Calculated properties

α-cristobalite SiO₂(101) with a single-silanol density of 4.9 nm⁻², reaction Zn-O-H* + GaMe3 → Zn-O-GaMe2* + CH4 (next cycle's ligand exchange; following O-H* + ZnMe2 → O-ZnMe* + CH4 and then O-ZnMe* + H2O → O-Zn(OH)* + CH4; the grafted Zn is bonded to one O and one OH of the surface), in-plane supercell area of 1.63 nm²; r2SCAN+rVV10 (remark: not checked against measurements); ΔE_ads of the pre-reaction complex (negative when bound) -1.13 eV; net energy change from isolated reactants to isolated products -1.29 eV; ΔE (separated reactants → adsorbed products, before desorption) -1.40 eV; desorption energy of the gas-phase product 0.11 eV
clean ZnO(10-10) (wurtzite), reaction ZrCp(NMe2)3 → Zr(C5H5)(NMe2)2* + NMe2* (dissociative adsorption), A = 1.34 nm² per surface cell; r2SCAN+rVV10 (remark: not checked against measurements); adsorption energy of the reactant before it reacts (negative values mean binding) -3.15 eV; reaction energy with the separated reactants as the zero of energy, to the product -3.36 eV; reaction energy relative to the separated reactants, product at the best site found -4.12 eV
Si₀.₅Ge₀.₅(100)(2×1) with two Cl per dimer (one on each atom), etch step H(g) → H (on the site's neighbour Si), with none of the surface's bonds parted (the first reaction of H• near the Si-Si back bond of (*Si)2SiCl2; once the site has reacted with 1 Cl2), near the site: one Si that starts bonded to Si at 2.33, Si at 2.35, Si at 2.35 and Ge at 2.41 Å, 1.22 nm² cell; rev-vdW-DF2//r2SCAN+rVV10 (remark: not checked against measurements; includes the strain of a crowded layer; one random arrangement of the alloy); ΔE_ads prior to reaction (< 0 when bound) -0.07 eV; product energy minus the sum of the isolated reactant energies -0.96 eV
clean GaAs(001)-β2(2×4), reaction Zn(C2H5)2(g) → ZnC2H5* + C2H5* (dissociative adsorption; ZnC2H5 goes to the As atom and C2H5 to the Ga atom) at a threefold atom at the trench's edge and the dimer atom that it bears (bare Ga and bare As), A = 2.55 nm² per surface cell; HSE06-D3(BJ)//r2SCAN+rVV10 (remark: not checked against measurements); adsorption energy of the reactant before it reacts (negative values mean binding) -1.27 eV; reaction energy with the separated reactants as the zero of energy, to the product -1.81 eV